2H-WSe2 (P6_3/mmc, No. 194), nitrogen interstitial (N_i), under the most favourable growth conditions for the dopant, Δμ_N = -1.03 eV relative to the elemental phase by r2SCAN+rVV10 with HSE06 band edges (remark: a lower state may be missing; not checked against measurements) → formation energy in the 0 charge state with the Fermi level at the valence band maximum 3.44 eV, formation energy in the -1 charge state with the Fermi level at the valence band maximum 4.11 eV, formation energy with the Fermi level at midgap 3.36 eV